K2SrCdSb2 [Pmc21, no. 26] by r2SCAN+rVV10 → density 4.36 g cm⁻³, ΔE vs. competing phases -18 meV per atom, cohesive energy Ec 2.57 eV/atom
ZrTa2C3 [P-3m1, no. 164] by r²SCAN → density 11.59 g cm⁻³, ΔE vs. competing phases 0 meV per atom, cohesive energy Ec 8.24 eV/atom, density of states at the Fermi energy 0.27 per eV per atom
Cu2ZnTiSe4 [Pmn21, no. 31] by r²SCAN → density 5.24 g cm⁻³, ΔE vs. competing phases 73 meV per atom, cohesive energy Ec 3.72 eV/atom
Fe2WO6 [P42/mnm, no. 136] by r²SCAN → density 6.81 g cm⁻³, ΔE vs. competing phases 30 meV per atom, cohesive energy Ec 5.75 eV/atom
Bi3Se4 [R-3m, no. 166] by vdW-DF-cx → density 7.90 g cm⁻³, ΔE vs. competing phases 49 meV per atom, density of states at the Fermi energy 0.38 per eV per atom
Ru5Si3 [Pbam, no. 55] by r²SCAN → density 9.52 g cm⁻³, ΔE vs. competing phases 39 meV per atom, cohesive energy Ec 6.13 eV/atom, density of states at the Fermi energy 0.66 per eV per atom
Tl2ZrS3 [P21/m] by r2SCAN+rVV10 → density 6.53 g cm⁻³, ΔE vs. competing phases -19 meV per atom, cohesive energy Ec 4.50 eV/atom
Mg31TlGe16 [I-43m, no. 217] by B3LYP → density 3.29 g cm⁻³, ΔE vs. competing phases 28 meV per atom
TiTcN2 [Pmmn, no. 59] by r²SCAN → density 7.57 g cm⁻³, ΔE vs. competing phases 233 meV per atom, cohesive energy Ec 5.97 eV/atom, density of states at the Fermi energy 0.57 per eV per atom
LiTi3Rh4 [R-3m, no. 166] by r²SCAN → density 8.26 g cm⁻³, ΔE vs. competing phases 8 meV per atom, cohesive energy Ec 5.46 eV/atom, density of states at the Fermi energy 0.73 per eV per atom
Na3Ge3Mo2O12 [Ia-3d, no. 230] by r²SCAN → density 4.68 g cm⁻³, ΔE vs. competing phases 56 meV per atom, cohesive energy Ec 4.97 eV/atom, density of states at the Fermi energy 0.24 per eV per atom
BiCu3O6 [Cmmm, no. 65] by r²SCAN → density 7.36 g cm⁻³, ΔE vs. competing phases 95 meV per atom, cohesive energy Ec 3.82 eV/atom, density of states at the Fermi energy 0.24 per eV per atom
rock-salt NaF [Fm-3m] by r²SCAN → density 2.88 g cm⁻³, cohesive energy Ec 3.93 eV/atom; vs observed: density = 2.8 g/cm³ (villiaumite, mineral specific gravity), cohesive energy = 760 kJ/mol (atomization energy of the solid, per formula unit)
Co2FePb [Fm-3m, no. 225] by r²SCAN → density 11.28 g cm⁻³, ΔE vs. competing phases 405 meV per atom, cohesive energy Ec 3.94 eV/atom, density of states at the Fermi energy 0.15 per eV per atom
BaPtAs [P213, no. 198] by r²SCAN → density 8.75 g cm⁻³, ΔE vs. competing phases -107 meV per atom, cohesive energy Ec 4.69 eV/atom, density of states at the Fermi energy 0.28 per eV per atom
B20 cobalt monosilicide by r²SCAN → density 6.86 g cm⁻³, ΔE vs. competing phases -104 meV per atom, cohesive energy Ec 5.18 eV/atom, density of states at the Fermi energy 0.14 per eV per atom; vs observed: density = 6.506 g/cm³ (FeSi type)